Simulation summary

SnLa$_{2}$O$_{5}$ (space group Pnma, #62) was studied in DFT-HSE06, where its calculated smallest valence-to-conduction band separation at the same k-point equals 4.43 eV.

Within r2SCAN0, Sr$_{2}$Ge$_{3}$O$_{8}$ (space group P2$_{1}$/c, #14) is found to have a high-frequency dielectric constant of 2.72, a minimum optical phonon frequency at q = 0 of 41 cm^-1 and an ω$_{max}$(Γ) with LO–TO splitting of 955 cm^-1.

Within DFT-r2SCAN, Rh$_{3}$Ba$_{4}$C$_{5}$ (space group C2/m, #12) is found to have a volume per atom of 21 Å^3/atom.

Within r2SCAN+rVV10, stannite ZnCu$_{2}$GeTe$_{4}$ (001) is found to have a surface energy γ of 0.5 J/m^2.

Within Meep, on r2SCAN, In$_{3}$Co$_{2}$Hf$_{3}$ (space group P-62m, #189) is found to have an ER of the wire-grid polarizer (WGP) at 365 nm of 32.8 dB and a transmission of the wire grid at 365 nm of 65 %.

Within r2SCANh, Ta$_{6}$SrO$_{16}$ (space group Amm2, #38) is found to have an E$_{f}$ of -3.2 eV atom⁻¹.

ZnGeAsP (space group I212121) (temperature: 600, bands: hse06, doping: 19) was studied in Boltzmann transport at a constant relaxation time (r2SCAN's bands fitted to HSE06's, with spin-orbit coupling), where its thermoelectric power from the band structure alone for 10¹⁹ holes/cm³ at 600 K equals 374 μV K⁻¹, its hole inertial (conductivity) effective mass at 600 K for p = 10¹⁹ cm⁻³ equals 0.45 mₑ, its Fermi surface complexity factor at a hole concentration of 10¹⁹ cm⁻³ and 600 K equals 2.9, its maximum p-type power factor at 600 K (τ = 10 fs) equals 33.9 μW/(cm K²), its maximum p-type power factor along the best axis at 600 K (τ = 10 fs) equals 35.1 μW/(cm K²) and its p-type power factor anisotropy at 600 K (best-axis peak over worst-axis value at the same doping) equals 1.1.

Within DFT-PBEsol, Th$_{3}$C$_{2}$O (space group Immm, #71) is found to have an ω$_{ln}$ of 26.0 meV, a λ$_{L}$ (clean limit) of 47 nm, a ξ$_{0}$ (clean limit) of 289 nm, a superconducting gap anisotropy on the Fermi surface of 62 % and an electron–phonon coupling constant times mean square phonon energy of 555 meV².

Sc$_{2}$S$_{3}$ (space group R-3, #148) was studied in Boltzmann equation in r2SCAN+rVV10, where its coherence fraction κ$_{C}$/(κ$_{P}$ + κ$_{C}$) at 300 K from r2SCAN BTE calculations equals 8.90 %, its lattice thermal conductivity anisotropy ratio κ$_{max}$/κ$_{min}$ at 300 K (BTE, r2SCAN) equals 1.11, its r2SCAN BTE phonon thermal conductivity κ$_{ph}$ in the direction of poorest heat conduction at 300 K equals 5.00 W/mK, its average relative linewidth ⟨Γ/ω⟩ at 300 K from the r2SCAN phonon Boltzmann equation equals 1.55 % and its average κ$_{lat}$ (r2SCAN+vdW, 300 K) equals 5.36 W/mK.

AlFe$_{3}$Ho$_{2}$ (space group R-3m, #166) was studied in DFT-r2SCAN, where its bulk modulus K equals 88 GPa.

CuNiV4O12 (space group P-1) was studied in r2SCAN+U, where its G equals 38 GPa and its tensile modulus equals 93 GPa.

IrAsS (space group Pca21) (temperature: 300) was studied in Boltzmann equation in PET-MAD, on a structure that the potential relaxed and DFT didn't, where its average κ$_{L}$ at 300 K (MLIP, BTE) equals 34.60 W/mK, its maximum directional lattice thermal conductivity κ$_{lat}$ at T = 300 K (BTE with MLIP force constants) equals 35.71 W/mK, its lowest directional lattice thermal conductivity at 300 K from the Boltzmann transport equation with a machine-learning interatomic potential equals 32.87 W/mK, its ratio of largest to smallest principal lattice thermal conductivity at 300 K from the phonon Boltzmann equation with a machine-learnt potential equals 1.09, its mean phonon thermal conductivity κ$_{ph}$ at 300 K for isotopically pure material (Boltzmann transport, machine-learned force field) equals 34.95 W/mK and its avg. phonon linewidth/frequency (300 K, BTE, ML potential) equals 0.27 %.

Within r2SCAN+rVV10, MgBi$_{4}$Te$_{7}$ (space group P-3m1, #164) is found to have a magnetic moment per atom of 0.0 μ_B/atom.

Nb$_{4}$TaBa$_{2}$O$_{9}$ (space group P4/mmm, #123) was studied in Eliashberg theory (on r2SCAN's linear response, with PBEsol's spin-orbit correction), where its superconducting thermodynamic critical field B$_{c}$ at T = 0 K equals 0 mT.

Within DFT-PBEsol, Cd$_{4}$Se$_{3}$S (space group Pmn2$_{1}$, #31) (temperature: 300) is found to have a largest eigenvalue of the κ$_{l}$ tensor at 300 K (Peierls–Boltzmann equation, DFT-PBEsol) of 6.84 W/mK, an orientation-averaged κ$_{ph}$ at 300 K with all elements monoisotopic, from PBEsol Boltzmann transport of 6.31 W/mK, a relative contribution of four-phonon processes to the scattering of heat-carrying modes at 300 K, from the Boltzmann transport equation with the PBEsol functional of 42.0 %, a phonon mean free path at 50% cumulative lattice thermal conductivity at 300 K (BTE, PBEsol) of 251.7 nm, a lattice thermal conductivity along the a axis at 300 K from the Boltzmann transport equation with the PBEsol functional of 5.67 W/mK and a lattice thermal conductivity along the b axis at 300 K from the Boltzmann transport equation with PBEsol of 6.12 W/mK.

Mo$_{2}$WO$_{6}$ (space group P4$_{2}$/mnm, #136) was studied in DFT-HSE06, where its E$_{f}$ equals -1.9 eV atom⁻¹.